the study of a defect in DD-RSH-CAM (in r2SCAN+rVV10's lattice) gives a H interstitial defect (H(i)) in Li2Mg8InGaO12 (C2/m) a depth of the hydrogen interstitial donor level below the conduction band edge, from DD-RSH-CAM of 0.43 eV, a DD-RSH-CAM acceptor transition level of the defect relative to the valence band maximum of 6.04 eV, a depth of the deepest CTL from the closest band edge (DD-RSH-CAM functional) of 0.43 eV and a ΔE_form(H_i, q = +1, E_F = E_VBM) from DD-RSH-CAM with a H2(g) reservoir of -3.09 eV.